First-principles data

SbSBr [P3m1] by rev-vdW-DF2 -> threshold energy for strong absorption (10 per micrometer) 1.774 eV, power reflection coefficient at 589 nm 37.47 %, RI at 589 nm 4.046, 589 nm extinction coefficient 0.647, RI at 193 nm 0.987, 193 nm extinction coefficient 1.624
ordered Zr₀.₅Ti₀.₅Se₁.₅Te₀.₅ [Cm], external pressure of 1.5 GPa by r2SCAN+rVV10 -> volume 24.3 Å³ per atom
W7Co6 [R-3m], +2.4% biaxial strain in the (10-10) plane, other dimensions held by HSE -> calculated E_gap 0.00 eV
ordered AlTa₀.₅Nb₀.₅O₄ [Pnc2], external pressure of 12 GPa by r²SCAN -> volume 9.6 Å³ per atom
MnAgCuAl [F-43m], -1% equibiaxial strain in (001) by GGA-PBEsol -> volume 14.1 Å³ per atom
MgGeS₂ [P4/mmm] by vdW-DF-cx -> bulk modulus 69 GPa
ZnAl2GeO6 [P4/mmm] by GGA-PBEsol -> E_f -1.02 eV atom⁻¹
InGa₂Al₃As₆ [P3m1], +0.8% axial strain in the [11-20] direction by r²SCAN -> calculated E_gap 0.92 eV
BaSrIn2Sb2 [P-3m1], on the lattice of BaSrAg2Sb2 by r²SCAN -> average nearest-neighbour interatomic distance 3.080 Å, average In-site bond length (3 nearest neighbors) 2.987 Å
BeCu₂SiS₄ [Ama2] by GGA-PBEsol -> harmonic mean of the directional hole effective masses 0.599 m_0, ΔE vs. I-42m order -1.140 meV per atom
Ag₂ZnSnS₃Te [Cm], applied [100]–[010] shear of +1.5% by HSE -> calculated E_gap 0.96 eV
C₃₄H₂₆ [P-1], external pressure of 1 GPa by rVV10 (remark: without LO-TO splitting) -> maximum zone-center phonon frequency (no LO-TO splitting) 3134 cm^-1
LiBa₂CuO₄ [P4/mmm] by N12 -> elastic tensor component C33 170.6 GPa, elastic tensor component C44 45.83 GPa, Poisson's ratio (Voigt–Reuss–Hill average) 0.317, isotropic aggregate VP 4.945 km/s, vt (polycrystal) 2.561 km/s, Debye temperature from elastic constants 346.8 K
Ni₃AuInBi [P-6m2], fixed Ni₃CuInBi cell by HSE -> DOS within ~0.2 eV of EF 0.297 states/eV per atom
KAlSe2 [I-42d] by r²SCAN -> volume 28.7 Å³ per atom
ZnTaNbSb₃ [I2₁2₁2₁] by r²SCAN -> calculated density 9.667 g/cm³, average nearest-neighbour interatomic distance 2.818 Å, unit-cell edge length a 5.362 Å, unit-cell edge length b 5.363 Å, lattice constant c 16.83 Å, average Zn-site bond length (8 nearest neighbors) 2.783 Å